We ran r2SCAN meta-GGA on Ag1 C1 Zr3 (Cmcm, #63) and found that its interband imaginary permittivity ε″ at 0.5 eV is 49, its interband imaginary permittivity ε″ at 0.75 eV is 36, its interband imaginary permittivity ε″ at 1 eV is 33, its interband imaginary permittivity ε″ at 1.25 eV is 29, its interband imaginary permittivity ε″ at 1.5 eV is 26 and its interband imaginary permittivity ε″ at 2 eV is 16.
When Nb1 W2 (Fmmm, #69) is calculated with r2SCAN meta-GGA, the modulus of elasticity in shear is 113 GPa, the elastic modulus (E) is 296 GPa, the Poisson ratio is 0.32, the calculated density is 15.5 g/cm3, the bulk modulus is 267 GPa and the A^U is 0.18.
We ran r2SCAN meta-GGA on C2 S1 Sn1 Ti4 (P-6m2, #187) and found that its titanium 3d density of states at the Fermi energy per eV per titanium atom is 0.75, its tin 5s density of states at the Fermi energy per eV per tin atom is 0.038, its tin 5p density of states at the Fermi energy per eV per tin atom is 0.26, its carbon 2p density of states at the Fermi energy per eV per carbon atom is 0.048 and its sulfur 3p density of states at the Fermi energy per eV per sulfur atom is 0.040.
We ran r2SCAN meta-GGA on Ti3WIr2 (Cmmm) and found that its Ti 3d orbital occupancy per atom is 2.8, its DOS-weighted average of E − EF over occupied Ti 3d states is -2.64 eV, its W 5d orbital occupancy per atom is 5.2, its DOS-weighted average of E − EF over occupied W 5d states is -2.11 eV, its Ir 5d orbital occupancy per atom is 7.9 and its DOS-weighted average of E − EF over occupied Ir 5d states is -3.87 eV.
We ran r2SCAN meta-GGA on As2 La1 O2 Pu1 Zn2 (P4mm, #99) and found that its total magnetic moment per atom is 0.62 μ_B/atom.
We ran r2SCAN+rVV10 on Y2S3 (C2/m) and found that its bandgap pressure coefficient αP is -65.4 meV/GPa, its calculated volumetric deformation potential of the energy gap is 3.49 eV, its calculated derivative of the smallest direct gap with respect to ln V is 1.81 eV and its bulk modulus is 53.3 GPa.
We ran r2SCAN meta-GGA on the 193Ir Mössbauer spectrum of Ir2 O6 Sc1 (P-31m, #162) and found that its isomer shift (IS) at the Ir site relative to Ir metal is -0.58 mm/s.
When Bi1 In3 Te1 (P2₁/m, #11) is calculated with r2SCAN+rVV10, the single-crystal elastic constant C44 is 22.7 GPa, the single-crystal elastic constant C55 is 15.4 GPa, the single-crystal elastic constant C66 is 14.9 GPa, the single-crystal elastic constant C15 is 2.0 GPa, the single-crystal elastic constant C25 is 2.5 GPa and the single-crystal elastic constant C35 is -1.9 GPa.